First-principles data

Calculations on Znᵢ in h-boron nitride (P6₃/mmc) with r2SCAN+rVV10 with HSE06 band edges yield a zero-phonon transition energy for electron capture by the q = +1 defect of 2.77 eV, an E_rel (e⁻ capture at q = +1) of 0.71 eV, a mean phonon energy ħω for electron capture at q = +1 of 72 meV, a lower-bound Huang-Rhys factor for capture of an electron by the defect with charge +1 of 9.9, a classical activation energy for non-radiative electron capture by a centre of charge +1 of 1.51 eV and a luminescence band maximum for radiative capture of an electron by the defect with charge +1 of 2.07 eV.

With r2SCAN+U, we obtain for a (001) slab of double perovskite Sr₂NiUO₆ (terminated by 2 O, with NiU beneath, from the bulk band edges) an electron affinity of 2.43 eV.

With DFT-r2SCAN, we obtain for the (-311) surface of Gd5Y11O24 (P1) (ending in 3 O over 3 O, 3 O, 3 O and Gd2Y4 and, on the other side, ending in 3 O over 3 O, 3 O, 3 O and Gd3Y3) an average surface energy of the two slab faces of 1.04 J/m², a filled surface-state level above E_v of 0.45 eV, a surface LUMO depth below the bulk conduction band minimum of 0.40 eV and an isotropic part of the mean tensile surface stress of 0.8 N/m.

With DFT-HSE06, we obtain for a (010) slab of bismuth pyrotitanate (Bi₂Ti₂O₇) (C2/m) (Bi-terminated, with 2 O beneath, from the bulk band edges) an electron affinity of 2.31 eV.